First-principles data

DFT (r2SCAN) gives a Si dangling bond (backed by three N) with added Cl near the interface of SiO2 on Si3N4 (model 2) (2.3 Å into the amorphous Si3N4 from interface 1) (remark: one site in one model; the site was built around H, so may be tight; a lower structure may be missing; not checked against measurements) a binding energy (positive if bound) relative to a free Cl atom (charge 0 before and after) of 4.35 eV, a binding energy (positive if bound) relative to a free Cl atom (Fermi level at the VBM of amorphous Si3N4) of 3.68 eV, a binding energy (positive if bound) relative to a free Cl atom (Fermi level at mid-gap of amorphous Si3N4) of 4.35 eV and a binding energy (positive if bound) relative to a free Cl atom (Fermi level at the CBM of amorphous Si3N4) of 2.92 eV.
hybrid DFT (HSE06) predicts that a V_O–Cl complex near the Si(001)/Si4O5N2 interface (0.3 Å deep in a-Si4O5N2, measured from interface 1) (remark: one site in one model; its depth differs with its charge; not checked against measurements) has a binding energy (positive if bound) relative to a free Cl atom (charge 0 before and after) of 1.87 eV and a binding energy (positive if bound) relative to a free Cl atom (Fermi level at mid-gap of Si) of 1.87 eV.
hybrid DFT (HSE06) gives a Si dangling bond (backed by three N) with added Cl near the interface of Si3N4 on the polar faces of Al0.25Ga0.75N (1.0 Å into the amorphous Si3N4 from interface 2, the N face, (000-1), of Al0.25Ga0.75N against Si3N4) (remark: one site in one model; the site was built around H, so may be tight; a lower structure may be missing; not checked against measurements) a binding energy (positive if bound) relative to a free Cl atom (charge 0 before and after) of 3.73 eV, a binding energy (positive if bound) relative to a free Cl atom (Fermi level at the VBM of Al0.25Ga0.75N) of 0.50 eV, a binding energy (positive if bound) relative to a free Cl atom (Fermi level at mid-gap of Al0.25Ga0.75N) of 2.36 eV and a binding energy (positive if bound) relative to a free Cl atom (Fermi level at the CBM of Al0.25Ga0.75N) of 3.45 eV.
DFT (r2SCAN) predicts that an Cl-decorated O vacancy near the SiO2/Si(001) interface in model 2 (d_int = 0.8 Å (in Si, from interface #1)) (remark: one site in one model; not checked against measurements) has a binding energy (positive if bound) relative to a free Cl atom (Fermi level at the VBM of Si) of 2.38 eV and a binding energy (positive if bound) relative to a free Cl atom (Fermi level at mid-gap of Si) of 2.00 eV.